Simulation summary

GAM predicts that the (0 1 0) facet of scandium hafnium nitride Sc$_{4}$HfN$_{5}$ (Immm) (8.9 Å film) (remark: doubtful) has a work function of 2.41 eV.
optB88-vdW gives the (1 0 0) facet of Sr$_{3}$Cu$_{2}$Ga$_{7}$ intermetallic (C2/m) (4.6 Å film) a work function of 2.88 eV.
DFT (LDA) predicts that the (0 0 1) facet of Pd$_{6}$NiIn$_{5}$ intermetallic (Immm) (12.9 Å film) has a work function of 4.54 eV.
DFT-r2SCAN gives the (1 1 0) facet of Mn$_{4}$FeNi$_{5}$ intermetallic (P4/mmm) (7.7 Å film) a work function of 4.44 eV.
DFT-HSE06 predicts that a (010) film of CrPt5 (about 12 Å thick, with Au for the outermost Pt) has a work function of 4.85 eV.
DFT-r2SCAN predicts that the (11-20) surface of Cu2Al3 (P-3m1) (8.2 Å film) has a work function of 4.54 eV.
DFT-r2SCAN gives the (101) surface of Y5Ru4Ni (P4/mmm) (9.9 Å film) a work function of 3.25 eV.
DFT-PBEsol predicts that the (110) surface of Pt3Ni7 (Pmm2) (8.4 Å film) has a work function of 5.38 eV.
DFT-PBEsol gives the (001) surface of MgCo4Ge6 (I-42m) (12.9 Å film) a work function of 4.92 eV.
DFT-HSE06 gives the Zr$_{8}$CN$_{2}$ (0 0 1) surface (C2/m) (9.7 Å film) a work function of 4.17 eV.
DFT (LDA) predicts that the (001) surface of MgHfSb (P4/nmm) (14.7 Å film) has a work function of 3.75 eV.
DFT-r2SCAN predicts that the (101) surface of L10 AuCu (P4/mmm) (11.1 Å film) has a work function of 4.96 eV.
HSE12s predicts that the bcc Ta (3 1 1) surface (3.5 Å film) has a work function of 3.98 eV. In experiments on Ta (Im-3m), the work function is 4.25 eV (thermionic).
DFT-PBEsol predicts that the (11-20) facet of lanthanum ruthenium silicide La$_{2}$RuSi (R3m) (10.4 Å film) has a work function of 3.21 eV.
DFT-r2SCAN predicts that the (11-20) surface of InAu2Sb (R-3m) (10.4 Å film) has a work function of 4.54 eV.
DFT-r2SCAN gives the (110) surface of Pt2Ni8Ga (C2/m) (3.5 Å film) a work function of 4.75 eV.
DFT-r2SCAN predicts that the LaCoBN (1 0 0) surface (P4/nmm) (9.2 Å film) has a work function of 2.97 eV.
SOGGA predicts that the (100) surface of TiTa8 (I4/mmm) (9.8 Å film) has a work function of 3.80 eV.
DFT-HSE06 predicts that the (010) surface of Ta3WMo (C2/m) (4.5 Å film) has a work function of 4.67 eV.
DFT-r2SCAN gives the (110) surface of AuZnGe (F-43m) (10.7 Å film) a work function of 4.71 eV.
DFT-r2SCAN predicts that the (10-10) surface of LaScCu4 (P6/mmm) (3.7 Å film) has a work function of 4.28 eV.
HSEsol predicts that the (0 1 0) facet of Sr$_{4}$Ca$_{3}$Zn$_{2}$ intermetallic (C2/m) (6.3 Å film) has a work function of 2.79 eV.
DFT-HSE06 gives the (1 0 0) facet of calcium rhodium gallium germanide CaRh$_{2}$GaGe (I4mm) (4.2 Å film) a work function of 4.06 eV.
DFT-HSE06 gives a thin (110)-oriented layer of PdNi$_{4}$ intermetallic (about 9 Å thick ({100} on the underlying cubic axes), with Au for the outermost Pd) (remark: doubtful: the run may have ended in a false, metastable or unconverged electronic or spin state) a work function of 4.57 eV.